{"compound": "Rb₂SrMgBi₂", "space_group": "P4̄m2, no. 115", "method": "DFT (PBEsol)", "remark": "doubtful", "directional harmonic mean hole mass ⟨1/mh*⟩⁻¹ [mₑ]": 2.069}
{"compound": "strontium hexafluoroplumbate", "space_group": "R3̄, no. 148", "system": "[11̄00], [112̄0] shear strain component = +2.25%", "method": "DD-r²SCANH+SOC", "calculated VBM–CBM gap [eV]": 9.91}
{"compound": "MnCo₃", "space_group": "R3̄m, no. 166", "system": "fixed RuCo₃ cell", "method": "SevenNet-l3i5 (machine-learned potential)", "remark": "without LO-TO splitting", "highest-frequency Γ mode without LO–TO splitting [cm^-1]": 366}
{"compound": "CsLiCdS₂", "space_group": "P3m1, no. 156", "method": "WC", "average volume per atom [Å³ per atom]": 25.3}